We ran hybrid DFT (HSE06) on Sc4Sn3 (I-43d) and found that its theoretical VBM–CBM gap is 0.0 eV.

When Co₁₃Ir₂ (P1̄, No. 2) is calculated with DFT (r2SCAN), the Drude plasma frequency is 5.43 eV, the √⟨v_F²⟩ is 4.30 ×10⁵ m/s, the ρ·λ is 8.56 ×10⁻¹⁶ Ω m², the lowest free-carrier plasma energy is 5.08 eV, the highest plasma frequency ωp in any direction is 5.66 eV and the electrical resistivity times electron mean free path (ρ·λ) for transport along the best axis is 8.10 ×10⁻¹⁶ Ω m².

When AuZn₅ (Cm, No. 8) is calculated with DFT (r2SCAN), the E_f is -0.1 eV/atom.

We ran r2SCAN+rVV10 on C3H5N3S (P21/c) and found that its hole effective mass along the b axis is 2.2 m_0 and its hole effective mass at 18° from the c axis is 19 m_0.